Computed values

* a-InGaZnO (In:Ga:Zn = 1:3:2), O atom (bonded to 1 In and 2 Ga at 1.84 to 2.15 Å), defect-free, melt-quenched sample 3: r2SCAN with semicore states (remark: such values missed their lab check; a learned potential made the glass) electric quadrupole coupling constant C_Q of the O-17 nucleus 5.20 MHz
* CCHC* → CCC* + H* on the Al-terminated Al3Ta(110) surface: r2SCAN+rVV10//rev-vdW-DF2 (remark: the same calculation in rev-vdW-DF2 missed its lab check) forward activation barrier from the adsorbed reactant 1.38 eV
* isolated neutral Al–Rh diatomic system, lowest-energy spin-unrestricted solution found: scalar-relativistic r2SCAN number of unpaired electrons (nα − nβ) at r = 0.2 Å 2, number of unpaired electrons (nα − nβ) at r = 0.25 Å 2, number of unpaired electrons (nα − nβ) at r = 0.3 Å 2, number of unpaired electrons (nα − nβ) at r = 0.35 Å 2, number of unpaired electrons (nα − nβ) at r = 0.4 Å 2, number of unpaired electrons (nα − nβ) at r = 0.45 Å 2
* Rh(111) clean surface, reaction AlHMe2 → AlMe2* + H* (dissociative adsorption), in-plane supercell area 0.99 nm²: r2SCAN+rVV10 (remark: not checked against measurements; other bonds change too; r2SCAN+rVV10's magnetism here may be an artefact) product energy referenced to the separated reactants -3.49 eV
* slab model of the orthorhombic Pca21 HfO2 (010) surface (free-standing, 6 cation layers), c-axis polarization, substitution of 2 F for one O on both sides of the slab (2 per side, cell area 26 Å²): r2SCAN+rVV10 (remark: not checked against measurements) polar displacement at the film centre normalised to bulk, projected on the bulk polarisation direction 71 %, in-plane polar displacement of cations relative to anions at the film centre (magnitude) 0.203 Å, magnitude of the out-of-plane cation off-centering relative to the anions at the slab center 0.000 Å
* 4H-SiC (P63mc) with B on 2.08% of the C sites (1.0×10²¹ cm⁻³), periodic array of neutral dopants, site beside 4 Si (quasi-cubic), at the undoped r2SCAN lattice, site symmetry 3m, no spin-orbit coupling: LAK on r2SCAN geometries (remark: not checked against measurements; another form is close in energy, and other methods may prefer it) Fermi level position below the valence band maximum 0.103 eV, EC − EF 2.962 eV
* amorphous SiO2 with 4.1 OH per nm², reaction O-H* + ZrCp(NMe2)3 → O-Zr(NMe2)3* + CpH (ZrCp(NMe2)3 = (cyclopentadienyl)tris(dimethylamido)zirconium), 1.45 nm² cell, gas at 10 Pa: transition-state theory on HSE06-D3(BJ)//r2SCAN+rVV10 (remark: r2SCAN+rVV10 missed its lab check on sticking probabilities; a lower path may exist; one patch of a glass that a learned potential made; the saddle may be that of another motion; the slab has a lower form; with estimated vibrations) log10 of the surface reaction rate constant relative to the adsorbed state, k in s⁻¹, T = 250 °C -3.7
* Ru(PF3)* dissociation into Ru* and PF3* on O-precovered Ru(0001) (9.8 O/nm²), slab cell with a surface area of 1.02 nm²: rev-vdW-DF2 (remark: this method missed its lab check on clean surfaces' barriers; the layer rearranges into a higher form than its reference, and a lower one may exist; the barrier may be too high, as the path starts above the reactants' lowest state; the saddle has no imaginary mode on a rigid slab) activation energy of the reverse reaction from the separately adsorbed products 1.13 eV
* an extra Rb atom in fluorosilicate glass (SiOF) with 7% F, charge +1, mean over cells' lowest sites: DFT-r2SCAN (remark: the glass is a bond-switching model) QB(Rb) 0.94 e, total magnetisation 0 μ_B
* H_i in a-In-Ga-O (In:Ga = 1:5), realization no. 4 of the 180-atom cell: HSE06 (relaxed in HSE06) + transition-state theory with r2SCAN prefactors (remark: a learned potential made the glass; the activation energy is too high, to judge by measurements) common logarithm of the defect's diffusion coefficient in cm² s⁻¹, charge state +1, 100 °C -18.8, common logarithm of the defect's diffusion coefficient in cm² s⁻¹, charge state +1, 200 °C -15.0, common logarithm of the defect's diffusion coefficient in cm² s⁻¹, charge state +1, 300 °C -12.6, common logarithm of the defect's diffusion coefficient in cm² s⁻¹, charge state +1, 400 °C -10.9
* a-InGaZnO (In:Ga:Zn = 5:1:3), In atom (with a share of the trapped electrons; neighbours O at 2.11, 2.23, 2.27 and 2.43 Å; nearest metal In at 2.82 Å; 4.17 Å from the defect) at interstitial H (charge -1; as a hydroxyl; nearest metals In at 2.4 Å, In at 2.6 Å, In at 2.6 Å, Ga at 2.7 Å and In at 3.0 Å): LAK ΔSCF on r2SCAN geometries (remark: not checked against measurements; a learned potential made the glass; the structure isn't a minimum in HSE06; it may ionize in a larger cell; metals trap two of the electrons, and in HSE06 such forms are almost never as stable as charge +1; without the cell's charged background, about 0.2 eV higher per unit of positive charge) In 3d core-level shift (CLS) from the mean In binding energy in the pristine film -0.44 eV
* amorphous InGaZnO4, Ga atom (bonded to 4 O; 3.76 Å from the defect) at an O vacancy holding two H (charge 0; as two H on metals; the missing O was bonded to 1 Ga and 2 Zn; nearest metals Zn at 1.5 Å, Zn at 2.7 Å, Zn at 2.8 Å, Zn at 3.5 Å and Ga at 3.5 Å): LAK on r2SCAN geometries (remark: such values missed their lab check; a learned potential made the glass; the structure isn't a minimum in HSE06; includes a lasting rearrangement of the glass) C_Q(⁷¹Ga) 7.2 MHz
* gas-phase ion-pair formation e⁻ + GeHMe2Cl → GeHMe2⁺ + Cl⁻ + e⁻: r2SCAN-D4//ωB97X-D3(BJ) (remark: not checked against measurements) thermochemical threshold Eth(0 K) 7.60 eV
* pristine (0001) facet of α-phase Al2O3, F atom (bonded to C, and to Al of the surface; one of 2 alike) of intact adsorbed hexafluoroacetylacetone (enol), adsorbed at an areal density of 0.73/nm²: HSE06 ΔSCF on r2SCAN+rVV10 geometries (remark: its lab check passed, but had no case like this; at best metastable, as a reacted form is lower; a bond of the surface opens) F 1s binding energy (referenced to the vacuum level of the adsorbate-free surface, calibrated to one measured line) 693.76 eV
* Ge(111), with one Cl on each top Ge atom, etch step (*Ge)3GeCl + HCl(g) → (*Ge)2GeCl2 + *GeH (HCl breaking the Ge-Ge back bond), 1.25 nm² cell: r2SCAN+rVV10 (remark: this method missed its lab check on barriers) energy barrier from the adsorbed state 2.53 eV, transition-state energy vs. reactants at infinite separation 2.38 eV, reverse barrier 1.24 eV, highest overall barrier between any state and a later state on the energy profile 2.53 eV
* electron-impact dissociative attachment of SiF2BrI gas forming SiFBrI and F⁻: r2SCAN-D4//ωB97X-D3(BJ) (remark: not checked against measurements) thermochemical threshold Eth(0 K) 3.07 eV
* short-circuited metal-ferroelectric-metal capacitor of P4mm BaTiO3(001) with SrO-terminated SrRuO3(001) as the metal, TiO2-terminated film of 17 cation planes, cubic perovskite SrRuO3 electrodes coherently strained to the film, sharp interfaces, monodomain: RPBE on r2SCAN+rVV10 geometries (remark: not checked against measurements; a band edge may be pinned at the Fermi level) normal component of the electric field within the film (negative if directed against the polarisation) -2.0 MV/cm
* LiAl (Fd-3m), interstitial Cl: DFT-r2SCAN (remark: a host atom left its site as it relaxed) defect relaxation volume (256-site supercell) 36.1 Å3, separation between the defect atom and its nearest Li neighbour 2.23 Å
* N(CH3)3/Pt(111): rev-vdW-DF2 (remark: this method missed its lab check) chemisorption or physisorption energy (negative if bound) -1.42 eV, formation energy referenced to gas-phase CH4, NH3 and H2 1.21 eV
* intermediate of the gas-phase reaction Hf(N(CH3)2)3Cp + cyclo[OSiH2OSiH2] → Hf(OSiH2OSiH2N(CH3)2)(N(CH3)2)2Cp, singlet, with both the old and the new bonds; second reactant: a molecular model of a siloxane ring of two Si; surface modeled: silica: ωB97X-D3(BJ) d(Si–N) for the bond formed by the reaction 1.92 Å, Mayer bond order of the Si–N bond formed in the reaction 0.67
* SrGa2 intermetallic (P6/mmm): r2SCAN + Boltzmann transport with electron-phonon scattering (remark: this method missed its lab check on Hall coefficients for a constant mean free path; so anisotropic that a polycrystal's value can lie far from the mean) 295 K ordinary Hall coeff. (low field, B along a, − for electrons, + for holes) -7.16 ×10⁻¹⁰ m³/C, ordinary Hall coefficient R0 in the low-field limit (T = 295 K, H ∥ c, negative for electrons) 12.0 ×10⁻¹⁰ m³/C, direction-averaged ordinary low-field Hall coefficient RH at 295 K (negative for electrons) -0.777 ×10⁻¹⁰ m³/C
* CaF2 (Fm-3m), interstitial O: r2SCAN with HSE06 band edges (remark: a lower state may be missing; the carriers may be the host's own; a charge may not be stable; the host's gap may be too narrow) double donor level (2+/+) above Ev 0.47 eV, double donor level (2+/+) below Ec 8.98 eV, donor level (+/0) above Ev 1.52 eV, donor level (+/0) below Ec 7.92 eV
* ruthenium silicide (RuSi) (Pm-3m), O_i defect, other low-energy O position, 2 Si + 2 Ru coordination, distance to nearest ideal Si site 1.60 Å: r2SCAN+rVV10 on rescaled r2SCAN geometries (remark: not checked against measurements) E − E_ref (no ZPE, ref. = most stable site in r2SCAN, with O adjacent to 2 Si) 0.00 eV
* a-WO3 surface (4.1 OH nm⁻²) representing the native oxide of tungsten, reaction O-H* + MoO2Cl2 → O-MoO2Cl* + HCl at a full inhibitor layer of acetic acid (bound by AcOH + OH* → C2H3O2* + H2O; 3.4 per nm²), in-plane cell area 1.46 nm²: HSE06-D3(BJ)//r2SCAN+rVV10 (remark: not checked against measurements; an unconfirmed saddle; one patch of a glass that a learned potential made) ETS − E(separated reactants) 0.68 eV, reaction barrier from the adsorbed state 1.73 eV, shift of the transition-state energy by the inhibitor, inhibited less uninhibited surface, each at its best site 1.00 eV
* gas-phase dissociative electron attachment e⁻ + SnMe3(OSiMe3) → SnMe3⁻ + OSiMe3: ωB97M-V//ωB97X-D3(BJ) (remark: not checked against measurements) thermochemical threshold Eth(0 K) 2.78 eV
* 3C-SiC (F-43m), Ru on Si's site, neutral, 1e20 defects/cm³: HSE06 (partly with r2SCAN force constants) + T-matrix and Boltzmann transport (remark: the same calculation in r2SCAN missed its lab check; may not be converged in the phonon mesh; from a small supercell, whose images affect the defect strongly) relative lowering of the 300 K lattice thermal conductivity 58 %, additional thermal resistivity at 300 K 2.6 m K/kW
* the gas-phase dissociation InH3(NHMe2)⁺ (in loosely held pieces) → InH3⁺ (as loosely held pieces) + HNMe2: ωB97M-V//ωB97X-D3(BJ) (remark: not checked against measurements) E_diss at 0 K 3.03 eV
* bulk InP (F-43m) in which 3.12% of the indium sites are occupied by cadmium (impurity density 6.1×10²⁰ cm⁻³), periodic doping, neutral charge state, lattice vectors held at pristine r2SCAN+rVV10 values, SOC off: DFT-r2SCAN (remark: not checked against measurements) free holes per dopant 1
* transfer of CH from adsorbed W(CH) to the W(110) surface, leaving a W adatom: harmonic transition-state theory on optB88-vdW//rev-vdW-DF2 (remark: the same calculation in rev-vdW-DF2 missed its lab check on barriers) log10(kf/s⁻¹) at 200 °C 11.4, log10(kf/s⁻¹) at 300 °C 11.6, log10(kf/s⁻¹) at 400 °C 11.7, base-10 logarithm of the per-site reverse rate constant in s⁻¹ at 300 °C and unit coverages 8.3
* monoclinic Hf0.5Zr0.5O2, space group P21/c, doped with calcium (6.25% of cation sites) and containing 3.12% compensating oxygen vacancies, Hf15Zr15Ca2O62 SQS supercell, one configuration, matched to the polar phase's (001) plane at 0% biaxial strain, own lowest-energy orientation: r2SCAN+rVV10 mass density 7.658 g/cm³, effective frequency of the polar lattice vibrations 345 cm-1
* amorphous Ta2O5 film surface with an areal OH density of 4.7/nm², tetrakis(dimethylamido)hafnium adsorbed on a full inhibitor layer of aniline (bound by aniline + OH* → C6H6N* + H2O; 3.9 per nm²), in-plane cell area 1.27 nm², pressure of the gas 10 Pa: transition-state theory on r2SCAN+rVV10 (remark: not checked against measurements; one patch of a glass that a learned potential made; the slab has a lower form; with estimated vibrations) log10 of the equilibrium site occupancy (fraction of sites) by the intact molecule at 250 °C, neglecting reactions -8.9
* one H2O molecule incorporated in a-In2O3 (intact or as two OH groups), at a site beside a void where it rests at charge 0 as two hydroxyls, with O bonded to In at 2.14 Å, In at 2.21 Å, In at 2.64 Å, and O bonded to In at 2.25 Å, In at 2.29 Å, In at 2.30 Å: DFT-r2SCAN (remark: a learned potential made the glass; not checked against measurements, and a related check on crystals missed; one site in one model; includes a lasting rearrangement of the glass) total energy of the two-hydroxyl configuration minus that of the molecular configuration -1.00 eV